Computed values

We ran HSE12s on GeS2 (space group No. 136) and found that its computed electronic band gap is 0.22 eV. As measured, GeS2 (amorphous) has an optical gap of 3.07 eV.
When Ca2TiGeO6 (space group No. 225) is calculated with GGA-PBEsol, the cell volume per atom is 10.9 Å³/atom.
When BaCu2GeS3Se (space group P1) is calculated with SCAN0, the computed electronic band gap is 2.77 eV.
When Ga3Al2As4Sb (space group No. 160) is calculated with PET-OMAD-S (machine-learned potential), the bulk elastic modulus is 60 GPa.
When Ag2SiS3 (space group No. 36) is calculated with GGA-PBEsol, the transverse acoustic velocity v_T in polycrystalline form is 1.956 km/s and the Debye temperature from elastic wave velocities is 240.0 K.
We ran r²SCAN on La2Rh3Ni (space group No. 166) and found that its C33 is 214.8 GPa, its C44 is 30.83 GPa, its Poisson's ratio (Hill) is 0.369, its polycrystalline longitudinal elastic wave velocity v_l is 4.373 km/s, its transverse acoustic velocity v_T in polycrystalline form is 1.994 km/s and its Debye temperature from elastic wave velocities is 255.2 K.
We ran GGA-PBEsol on PtPd2 (space group Cmcm) (-1.5% uniaxial strain along [001]) (remark: without LO-TO splitting) and found that its highest-frequency Γ mode without LO–TO splitting is 226 1/cm.
When Rb2SnTeO6 (space group No. 146) is calculated with GGA-PBEsol, the cell volume per atom is 16.7 Å³/atom.
We ran r²SCAN on Au2ZnGeTe4 (space group No. 82) and found that its mass density is 7.234 g/cm3, its average distance from each atom to its closest neighbor is 2.670 Å, its a-axis lattice constant is 6.247 Å, its lattice constant c is 12.26 Å and its ⟨d_NN⟩ (Au site, 4-fold coordination) is 2.727 Å.
We ran MS2 on RbScTe2 (space group No. 164) and found that its computed direct band gap is 1.533 eV.
When Bi2S2Se (space group Immm) is calculated with PET-OMAD-S (machine-learned potential), the cell volume per atom is 29.3 Å³/atom.
We ran SG4 on PdPtNiSi3 (space group No. 160) and found that its cell volume per atom is 14.5 Å³/atom.